{"compound": "SiO2/Si(001)", "system": "Si dangling bond (backed by three O) with added OH (charge 0; 2.6 Å into the amorphous SiO2 from the interface; nearest its centre are O at 0.5 Å, H at 1.0 Å and Si at 1.3 Å) in a stack", "method": "PBEsol on HSE06 geometries", "remark": "atoms' shifts narrowly missed their lab check; one small model of the interface", "change in initial-state Si 2p binding energy caused by the defect at one atom 1.3 Å from its centre [eV]": 0.41, "change in initial-state O 1s binding energy caused by the defect at one atom 2.2 Å from its centre [eV]": 0.12, "initial-state O 1s core-level shift (CLS) in binding energy due to the defect for a single atom at 2.4 Å from its centre (lower in value of 2 inequivalent sites there) [eV]": -0.04, "defect-induced O 1s BE shift without final-state effects (one atom 2.4 Å from the defect center, higher signed value of the 2 site types there) [eV]": 0.04, "change in initial-state O 1s binding energy caused by the defect at one atom 3.1 Å from its centre [eV]": 0.21, "change in initial-state O 1s binding energy caused by the defect at one atom 3.2 Å from its centre [eV]": 0.09}
{"compound": "HfO2/Si(001)", "system": "Si dangling bond (backed by two Si and one O) with added NH2 (charge 0; 0.4 Å into the amorphous HfO2 from the interface; nearest its centre are N at 0.3 Å, H at 1.0 Å and H at 1.1 Å) in a stack", "method": "PBEsol on HSE06 geometries", "remark": "atoms' shifts narrowly missed their lab check; one small model of the interface", "change in initial-state Si 2p binding energy caused by the defect at one atom 4.0 Å from its centre [eV]": 0.04, "change in initial-state Hf 4f binding energy caused by the defect at one atom 4.0 Å from its centre [eV]": -0.04, "change in initial-state Hf 4f binding energy caused by the defect at one atom 4.2 Å from its centre [eV]": 0.02, "change in initial-state Hf 4f binding energy caused by the defect at one atom 4.3 Å from its centre [eV]": 0.01, "change in initial-state Si 2p binding energy caused by the defect at one atom 4.3 Å from its centre [eV]": 0.03, "change in initial-state Si 2p binding energy caused by the defect at one atom 4.4 Å from its centre [eV]": 0.02}
{"compound": "amorphous ZrO2 on amorphous SiO2", "system": "O vacancy (charge +2; 3.1 Å into the amorphous SiO2 from the interface; nearest its centre are O at 1.3 Å, O at 2.1 Å and Si at 2.2 Å) in a stack", "method": "PBEsol on HSE06 geometries", "remark": "atoms' shifts narrowly missed their lab check; one small model of the interface", "change in initial-state Si 2p binding energy caused by the defect at one atom 2.7 Å from its centre [eV]": 0.40, "change in initial-state O 1s binding energy caused by the defect at one atom 2.8 Å from its centre [eV]": 0.71, "change in initial-state O 1s binding energy caused by the defect at one atom 3.0 Å from its centre [eV]": 0.35, "change in initial-state Si 2p binding energy caused by the defect at one atom 3.0 Å from its centre [eV]": 1.01, "change in initial-state O 1s binding energy caused by the defect at one atom 3.1 Å from its centre [eV]": 0.32, "change in initial-state O 1s binding energy caused by the defect at one atom 3.3 Å from its centre [eV]": 0.64}
{"compound": "SiO2 over Si3N4", "system": "O vacancy (charge +2; 0.2 Å into the amorphous SiO2 from the interface; nearest its centre are Si at 1.6 Å, O at 1.8 Å and O at 1.8 Å) in a stack", "method": "PBEsol on HSE06 geometries", "remark": "atoms' shifts narrowly missed their lab check; one small model of the interface; the defect has rebonded away from its first site", "change in initial-state Si 2p binding energy caused by the defect at one atom 3.1 Å from its centre [eV]": 1.26, "change in initial-state O 1s binding energy caused by the defect at one atom 3.2 Å from its centre [eV]": 0.74, "change in initial-state O 1s binding energy caused by the defect at one atom 3.4 Å from its centre [eV]": 0.74, "change in initial-state Si 2p binding energy caused by the defect at one atom 3.5 Å from its centre [eV]": 1.13, "change in initial-state Si 2p binding energy caused by the defect at one atom 3.6 Å from its centre [eV]": 1.43}
{"compound": "HfO2/SiO2 (IL)/Si(001)", "system": "Si dangling bond (backed by two Si and one O) with Al in place of the Si (charge 0; 0.7 Å into the Si from the Si/SiO2 interface at the channel's upper face; nearest its centre are Al at 0.0 Å, O at 1.7 Å and Si at 2.4 Å) in a stack", "method": "PBEsol on HSE06 geometries", "remark": "atoms' shifts narrowly missed their lab check; one small model of the interface", "change in initial-state Si 2p binding energy caused by the defect at one atom 3.5 Å from its centre [eV]": 0.08, "change in initial-state Si 2p binding energy caused by the defect at one atom 3.6 Å from its centre [eV]": 0.17, "average initial-state Si 2p BE shift due to the defect for 2 atoms 3.8 Å from its center [eV]": -0.07, "average initial-state Si 2p BE shift due to the defect for 4 atoms 4.0 Å from its center [eV]": -0.03, "change in initial-state O 1s binding energy caused by the defect at one atom 4.0 Å from its centre [eV]": -0.02}
{"compound": "Si4O5N2/Si(001)", "system": "interstitial H (charge -1; 1.0 Å into the Si from the interface; nearest its centre are H at 0.0 Å, Si at 1.5 Å and O at 2.4 Å) in a stack", "method": "PBEsol on HSE06 geometries", "remark": "atoms' shifts narrowly missed their lab check; one small model of the interface; a bond of the stack has broken", "change in initial-state Si 2p binding energy caused by the defect at one atom 1.5 Å from its centre [eV]": -0.47, "change in initial-state O 1s binding energy caused by the defect at one atom 2.4 Å from its centre [eV]": -0.35, "change in initial-state Si 2p binding energy caused by the defect at one atom 2.7 Å from its centre [eV]": -0.31, "change in initial-state Si 2p binding energy caused by the defect at one atom 2.9 Å from its centre [eV]": -0.39, "initial-state Si 2p core-level shift (CLS) in binding energy due to the defect for a single atom at 3.0 Å from its centre (lower in value of 2 inequivalent sites there) [eV]": -0.80, "defect-induced Si 2p XPS binding energy shift in the initial-state approximation, averaged over the 3 atoms forming the higher-valued of 2 sets located 3.0 Å from the center of the defect [eV]": -0.28}
{"compound": "amorphous Al2O3 film on amorphous SiO2", "system": "O vacancy (charge +2; 2.9 Å into the amorphous SiO2 from the interface; nearest its centre are O at 2.3 Å, Si at 2.4 Å and O at 2.5 Å) in a stack", "method": "PBEsol on HSE06 geometries", "remark": "atoms' shifts narrowly missed their lab check; one small model of the interface", "initial-state Si 2p core-level shift (CLS) in binding energy due to the defect for a single atom at 3.8 Å from its centre (lower in value of 2 inequivalent sites there) [eV]": 0.96, "defect-induced Si 2p BE shift without final-state effects (one atom 3.8 Å from the defect center, higher signed value of the 2 site types there) [eV]": 2.56, "change in initial-state Si 2p binding energy caused by the defect at one atom 3.9 Å from its centre [eV]": 1.23, "change in initial-state O 1s binding energy caused by the defect at one atom 3.9 Å from its centre [eV]": 0.85, "change in initial-state Si 2p binding energy caused by the defect at one atom 4.0 Å from its centre [eV]": 1.53}
{"compound": "m-phase HfO2(001) on an amorphous SiO2 layer", "system": "O vacancy (charge 0; 2.0 Å into the amorphous SiO2 from the interface; nearest its centre are Si at 1.4 Å, Si at 1.6 Å and O at 2.3 Å) in a stack", "method": "PBEsol on HSE06 geometries", "remark": "atoms' shifts narrowly missed their lab check; one small model of the interface", "change in initial-state Si 2p binding energy caused by the defect at one atom 3.4 Å from its centre [eV]": -0.22, "change in initial-state Si 2p binding energy caused by the defect at one atom 3.6 Å from its centre [eV]": 0.00, "change in initial-state Si 2p binding energy caused by the defect at one atom 3.7 Å from its centre [eV]": -0.22, "change in initial-state Si 2p binding energy caused by the defect at one atom 4.0 Å from its centre [eV]": -0.08, "change in initial-state O 1s binding energy caused by the defect at one atom 4.0 Å from its centre [eV]": -0.21}